compound & symmetry & method & enthalpy of formation [eV per atom] \\
\hline
hexagonal AuGaO$_{2}$ & P6$_{3}$/mmc & r2SCAN+rVV10 & -1.38 \\